Relaxed structures from a DFT study of S on O's site next to Zr on Hf's site in HfO2 (P21/c)

They can include metastable forms and reference structures, such as a clean host or a free molecule. Learned potentials proposed many of the starting structures, and made any amorphous part.

A periodic cell (Hf47O95SZr, charge +2), relaxed in r2SCAN:
144
Lattice="-4.2421 10.3633 -5.2226 4.2421 10.3633 5.2226 11.0983 -5.1817 -5.2226" pbc="T T T"
Hf 7.692 7.618 -9.021
O 6.325 6.401 -7.931
O 6.597 3.834 -7.758
O 6.727 9.057 -7.692
O 8.461 1.747 -7.007
O 3.406 6.882 -7.028
Hf -0.007 8.007 -6.74
Hf 5.097 7.987 -6.714
Hf 7.296 0.202 -6.318
Zr 7.152 5.159 -6.327
Hf 2.199 5.393 -6.316
Hf 2.181 10.574 -6.322
Hf 7.327 10.601 -6.314
O 9.043 4.386 -6.096
O 9.155 9.641 -6.13
O 9.033 -0.85 -6.044
O 3.926 4.301 -6.028
O -1.193 9.521 -6.013
O 3.893 9.486 -6.049
S 8.286 7.307 -5.746
O 10.841 -3.832 -5.344
O 5.726 1.323 -5.333
O 10.851 1.327 -5.34
O 0.63 6.521 -5.34
O 5.689 6.474 -5.278
O 10.934 6.51 -5.333
O 0.61 11.694 -5.328
O 5.724 11.728 -5.34
O 10.875 11.718 -5.322
O 6.204 3.815 -5.094
O 1.117 9.036 -5.113
O 6.148 9.101 -5.089
O 8.164 6.122 -4.525
O 8.039 0.86 -4.405
O 2.908 6.033 -4.392
O 2.917 11.233 -4.431
O 8.037 11.222 -4.42
O -2.22 11.219 -4.305
Hf 9.751 15.306 -4.157
Hf 9.746 -0.201 -4.139
Hf 9.895 4.9 -4.135
Hf 4.613 4.97 -4.102
Hf -0.464 10.162 -4.124
Hf 4.616 10.167 -4.129
Hf 9.766 10.166 -4.145
Hf 12.011 2.347 -3.695
Hf 6.863 2.354 -3.677
Hf 12.017 7.546 -3.683
Hf 1.752 7.569 -3.705
Hf 6.785 7.66 -3.656
Hf 1.79 12.747 -3.729
Hf 6.835 12.735 -3.722
Hf 11.992 12.72 -3.708
O 8.577 3.519 -3.453
O 8.646 -1.753 -3.414
O 3.463 3.448 -3.396
O -1.628 8.62 -3.437
O 3.481 8.63 -3.414
O 8.558 8.695 -3.392
O 3.505 13.812 -3.437
O 8.563 13.803 -3.441
O -1.637 13.709 -3.302
O 10.413 1.233 -2.722
O 5.295 1.251 -2.717
O 5.275 6.443 -2.694
O 10.418 6.407 -2.743
O 0.182 6.452 -2.726
O 5.277 11.609 -2.719
O 10.403 11.589 -2.724
O 0.191 11.657 -2.708
O 5.317 16.808 -2.723
O 5.807 -1.26 -2.507
O 0.683 3.938 -2.499
O 5.785 3.927 -2.497
O 10.925 3.904 -2.516
O 0.677 9.127 -2.507
O 5.783 9.095 -2.485
O 10.905 9.082 -2.511
O 0.768 14.348 -2.525
O 5.801 14.287 -2.505
O 7.63 6.859 -1.873
O 2.481 1.726 -1.766
O 7.617 1.729 -1.811
O 12.7 1.777 -1.782
O 2.48 6.914 -1.774
O 12.718 6.919 -1.793
O 2.489 12.117 -1.795
O 7.577 12.053 -1.821
O 2.51 17.302 -1.791
Hf -0.896 7.975 -1.55
Hf -0.901 2.811 -1.545
Hf 4.209 2.798 -1.511
Hf 9.33 2.818 -1.525
Hf 4.203 7.966 -1.498
Hf 9.33 7.986 -1.531
Hf 9.255 13.097 -1.537
Hf -0.624 13.242 -1.492
Hf 4.233 13.175 -1.52
Hf 1.318 0.205 -1.071
Hf 1.32 5.401 -1.094
Hf 6.432 5.394 -1.084
Hf 11.549 5.399 -1.087
Hf 1.374 10.571 -1.099
Hf 6.416 10.563 -1.065
Hf 1.374 15.815 -1.077
O 3.018 4.285 -0.76
O 8.152 4.309 -0.809
O 13.287 4.335 -0.826
O 3.074 9.51 -0.817
O 8.138 9.464 -0.791
O 3.074 14.703 -0.823
O 4.839 6.488 -0.086
O 9.987 6.521 -0.117
O 4.859 11.69 -0.104
O 0.232 3.849 0.095
O 5.348 3.841 0.111
O 10.472 3.863 0.095
O 0.258 9.003 0.096
O 5.36 9.008 0.119
O 10.479 9.028 0.108
O 0.306 14.225 0.117
O 5.372 14.199 0.109
O 0.243 19.399 0.119
O 12.303 6.05 0.807
O 7.185 6.065 0.798
O 2.072 11.192 0.837
O 7.178 11.231 0.811
O 2.083 16.404 0.825
O 2.038 5.982 0.853
Hf 3.774 4.95 1.107
Hf 8.904 4.977 1.084
Hf 3.798 10.143 1.105
Hf 8.894 10.133 1.087
Hf 3.812 15.329 1.082
Hf 6.001 7.556 1.529
Hf 11.127 7.557 1.523
Hf 5.995 12.728 1.535
O 2.634 8.601 1.776
O 7.72 8.647 1.819
O 2.633 13.806 1.782
O 4.428 6.445 2.512
O 4.427 11.618 2.509
O 4.927 9.116 2.736
Hf 3.358 7.986 3.698

A periodic cell (Hf47O95SZr), relaxed in r2SCAN:
144
Lattice="-4.2421 10.3633 -5.2226 4.2421 10.3633 5.2226 11.0983 -5.1817 -5.2226" pbc="T T T"
Hf 7.586 7.774 -8.836
O 6.081 6.492 -7.914
O 6.653 3.921 -7.735
O 6.591 9.19 -7.685
O 8.463 1.765 -6.996
O 3.329 6.942 -6.989
Hf 5.101 2.82 -6.76
O 8.313 7.17 -6.786
Hf -0.008 7.967 -6.755
Hf 5.06 7.981 -6.706
Hf 7.335 5.434 -6.358
Hf 7.283 0.223 -6.328
Hf 2.196 5.384 -6.311
Hf 2.218 10.585 -6.333
Hf 7.304 10.615 -6.278
O 9.02 -0.829 -6.057
O 9.073 4.369 -6.111
O 9.075 9.604 -6.066
O 3.926 4.322 -6.04
O -1.118 9.527 -6.031
O 3.938 9.542 -6.043
O 10.832 -3.79 -5.343
O 5.717 1.344 -5.339
O 10.842 1.351 -5.331
O 0.621 6.484 -5.327
O 5.72 6.512 -5.317
O 10.838 6.515 -5.335
O 0.629 11.66 -5.318
O 5.73 11.718 -5.321
O 10.861 11.671 -5.337
O 6.244 3.854 -5.13
O 1.231 8.947 -5.15
O 6.228 9.033 -5.095
O 8 0.865 -4.409
O 2.942 5.997 -4.399
O 8.016 5.981 -4.384
O 2.915 11.199 -4.388
O 8.037 11.222 -4.38
Hf 9.709 -0.156 -4.137
Hf 4.682 4.953 -4.137
Hf 9.767 4.968 -4.148
Hf -0.217 10.037 -4.108
Hf 4.662 10.147 -4.12
Hf 9.779 10.158 -4.141
Hf 9.807 15.349 -4.143
S -2.433 10.858 -3.861
Hf 6.857 2.399 -3.707
Hf 11.979 2.389 -3.704
Hf 1.805 7.492 -3.689
Hf 6.883 7.545 -3.713
Hf 11.978 7.552 -3.704
Hf 1.771 12.739 -3.683
Hf 12.029 12.726 -3.715
Hf 6.878 12.755 -3.69
O 8.611 3.43 -3.457
O -1.43 8.395 -3.517
O 8.615 8.61 -3.458
O 8.598 -1.726 -3.432
O 3.495 3.43 -3.412
O 3.519 8.597 -3.437
O -1.667 13.803 -3.422
O 3.5 13.804 -3.434
O 8.6 13.831 -3.441
O 5.298 1.26 -2.721
O 10.399 1.288 -2.725
O 0.228 6.386 -2.699
O 5.308 6.427 -2.716
O 10.406 6.435 -2.73
O 0.233 11.59 -2.702
O 5.302 11.618 -2.716
O 10.427 11.623 -2.733
O 5.299 16.795 -2.728
O 5.798 -1.247 -2.518
O 0.686 3.899 -2.484
O 5.8 3.922 -2.501
O 10.907 3.94 -2.509
O 0.768 9.075 -2.493
O 5.809 9.109 -2.493
O 10.908 9.111 -2.512
O 0.664 14.279 -2.51
O 5.8 14.291 -2.5
O 7.607 1.75 -1.796
O 12.684 1.774 -1.775
O 2.525 6.894 -1.781
O 7.604 6.923 -1.789
O 12.701 6.934 -1.792
O 2.511 12.105 -1.776
O 7.607 12.105 -1.79
O 2.488 17.279 -1.776
O 2.487 1.729 -1.736
Hf -0.911 2.815 -1.526
Hf 4.224 2.794 -1.513
Hf 9.341 2.817 -1.532
Hf -0.885 7.969 -1.539
Hf 4.244 7.984 -1.52
Hf 9.337 7.985 -1.534
Hf -0.934 13.174 -1.502
Hf 4.235 13.163 -1.517
Zr 1.326 0.165 -1.12
Hf 1.327 5.393 -1.078
Hf 6.44 5.398 -1.09
Hf 11.558 5.399 -1.086
Hf 1.339 10.584 -1.072
Hf 6.446 10.581 -1.086
Hf 1.321 15.738 -1.091
O 3.048 4.31 -0.804
O 8.17 4.333 -0.829
O 13.294 4.353 -0.834
O 3.071 9.509 -0.826
O 8.175 9.512 -0.825
O 3.064 14.686 -0.828
O 4.865 6.502 -0.103
O 9.978 6.523 -0.113
O 4.872 11.691 -0.107
O 5.357 3.825 0.109
O 0.201 3.916 0.12
O 10.477 3.854 0.106
O 0.253 9.032 0.1
O 5.371 9.014 0.112
O 10.477 9.03 0.099
O 0.235 14.187 0.099
O 5.368 14.191 0.12
O 0.198 19.306 0.064
O 2.05 6.033 0.834
O 7.171 6.025 0.822
O 12.289 6.037 0.825
O 2.055 11.21 0.824
O 7.165 11.205 0.841
O 2.027 16.324 0.839
Hf 3.781 4.955 1.091
Hf 8.905 4.965 1.082
Hf 3.791 10.139 1.082
Hf 8.903 10.144 1.087
Hf 3.789 15.312 1.09
Hf 6.005 7.542 1.524
Hf 11.122 7.559 1.516
Hf 6 12.732 1.539
O 2.619 8.622 1.784
O 7.735 8.614 1.791
O 2.624 13.784 1.777
O 4.425 6.426 2.5
O 4.423 11.606 2.493
O 4.926 9.083 2.707
Hf 3.339 7.968 3.697

A periodic cell (Hf47O95SZr, charge -1, net moment 1 μB), relaxed in r2SCAN:
144
Lattice="-4.2421 10.3633 -5.2226 4.2421 10.3633 5.2226 11.0983 -5.1817 -5.2226" pbc="T T T"
Hf 7.713 7.581 -8.899
O 6.164 6.424 -7.881
O 6.672 3.922 -7.715
O 6.66 9.116 -7.712
O 8.479 1.752 -7.032
O 3.359 6.918 -7.001
O 8.471 6.937 -6.999
Hf 5.109 2.786 -6.741
Hf 5.083 7.986 -6.732
Hf 7.304 0.222 -6.309
Hf 2.252 5.34 -6.308
Hf 7.303 5.402 -6.301
Hf 2.15 10.562 -6.304
Hf 7.305 10.584 -6.305
O 9.043 4.343 -6.06
O 9.042 -0.823 -6.042
O 3.972 4.332 -6.046
O 3.914 9.514 -6.048
O 9.035 9.517 -6.04
O 5.733 1.327 -5.322
O 10.842 1.358 -5.345
O 0.666 6.457 -5.34
O 5.731 6.523 -5.305
O 10.836 6.528 -5.337
O 5.732 11.688 -5.334
O 10.848 11.696 -5.338
O 0.659 11.781 -5.286
O 10.608 -3.749 -5.192
O 6.251 3.842 -5.107
O 1.128 8.986 -5.095
O 6.228 9.024 -5.108
O 8.046 0.858 -4.404
O 2.944 6.015 -4.387
O 8.033 6.031 -4.387
O -2.245 11.234 -4.392
O 2.914 11.198 -4.393
O 8.037 11.207 -4.391
Hf 9.772 -0.212 -4.141
Hf 4.689 4.969 -4.12
Hf 9.767 4.968 -4.135
Hf 4.648 10.15 -4.142
Hf 9.774 10.146 -4.134
Hf -0.467 10.203 -4.12
Hf 9.764 15.325 -4.113
Hf 6.87 2.364 -3.692
Hf 11.972 2.383 -3.704
Hf 1.774 7.552 -3.698
Hf 6.872 7.563 -3.684
Hf 11.98 7.559 -3.693
Hf 6.872 12.731 -3.691
Hf 1.764 12.757 -3.7
Hf 11.98 12.75 -3.716
O 3.525 3.425 -3.478
O -1.625 8.654 -3.489
O 8.635 -1.765 -3.449
O 8.607 3.437 -3.437
O 3.506 8.614 -3.435
O 8.605 8.621 -3.433
O -1.628 13.823 -3.436
O 3.52 13.772 -3.448
O 8.595 13.786 -3.419
O 5.368 16.72 -2.757
O 5.329 1.264 -2.721
O 10.407 1.254 -2.725
O 5.297 6.44 -2.703
O 10.399 6.44 -2.729
O 0.181 6.467 -2.74
O 0.172 11.635 -2.717
O 5.301 11.605 -2.722
O 10.412 11.622 -2.725
O 5.887 -1.31 -2.529
O 5.799 3.934 -2.497
O 10.903 3.93 -2.505
O 0.659 3.981 -2.526
O 0.678 9.13 -2.505
O 5.802 9.111 -2.499
O 10.902 9.118 -2.505
O 0.687 14.293 -2.499
O 5.806 14.258 -2.497
O 7.606 1.719 -1.78
O 12.708 1.739 -1.789
O 2.36 1.996 -1.751
O 7.592 6.94 -1.761
O 12.696 6.935 -1.785
O 2.481 6.954 -1.778
O 2.486 12.104 -1.789
O 7.595 12.117 -1.763
O 2.535 17.278 -1.802
Hf 4.373 18.15 -1.604
Hf -0.888 2.835 -1.521
Hf 4.185 2.825 -1.526
Hf 9.329 2.791 -1.534
Hf -0.891 8.001 -1.544
Hf 4.228 7.998 -1.519
Hf 9.33 8.001 -1.509
Hf -0.896 13.183 -1.524
Hf 4.229 13.155 -1.52
S 3.28 -0.493 -1.36
Zr 1.063 0.384 -1.08
Hf 1.324 5.415 -1.091
Hf 6.428 5.393 -1.076
Hf 11.551 5.4 -1.095
Hf 1.317 10.588 -1.084
Hf 6.445 10.576 -1.081
Hf 1.329 15.769 -1.093
O 8.169 4.327 -0.845
O 13.287 4.344 -0.833
O 3.098 4.423 -0.845
O 3.054 9.518 -0.828
O 8.199 9.564 -0.841
O 3.06 14.686 -0.83
O 4.873 6.549 -0.094
O 9.969 6.514 -0.127
O 4.868 11.692 -0.119
O 10.467 3.82 0.099
O 0.271 3.894 0.114
O 5.353 3.877 0.118
O 0.238 9.037 0.102
O 5.378 9.035 0.1
O 10.494 9.03 0.096
O 0.247 14.217 0.105
O 5.369 14.199 0.105
O 0.211 19.379 0.111
O 7.131 5.945 0.845
O 2.05 6.049 0.826
O 12.234 5.97 0.844
O 2.037 11.219 0.817
O 2.066 16.421 0.8
O 7.144 11.174 0.875
Hf 8.9 4.934 1.056
Hf 3.786 4.986 1.091
Hf 3.779 10.142 1.077
Hf 8.877 10.111 1.137
Hf 3.782 15.326 1.085
Hf 6.034 7.566 1.51
Hf 11.148 7.555 1.486
Hf 6.011 12.754 1.535
O 7.893 8.379 1.566
O 2.578 8.634 1.781
O 2.584 13.843 1.79
O 4.314 11.672 2.443
O 4.445 6.439 2.511
O 4.859 9.117 2.676
Hf 3.346 7.994 3.685
